First-principles data

With PET-OMat-S (machine-learned potential), we obtain for IrRhAl2 (P4/mmm) (1 + 1 superlattice) a formation energy per atom of -1.02 eV/atom.

With LDA, we obtain for Na₂AuSn intermetallic (F4̄3m) a formation energy per atom of -0.31 eV/atom.

Calculations on TiWRuCu intermetallic (P4mm) with PBE (remark: doubtful: it includes the strain energy of another functional's geometry) yield a formation energy per atom of -0.08 eV/atom.

With PET-MAD-S 1.6 (machine-learned potential), we obtain for PbZnSe₂ (lead zinc selenide) (P4̄m2) a formation energy per atom of -0.56 eV/atom.

Calculations on HfAu2Sn (Fm-3m) with MACE-MPA-0 (machine-learned potential) yield a formation energy per atom of -0.27 eV/atom.

Calculations on TiTaRu₂ intermetallic (P6̄m2) with PET-OMAD-S (machine-learned potential) yield a formation energy per atom of -0.15 eV/atom.

Calculations on L11 PtAg (R-3m) with revPBE yield a formation energy per atom of -0.04 eV/atom.

With PW91, we obtain for HfAl₂ intermetallic (P6/mmm) a formation energy per atom of -0.34 eV/atom.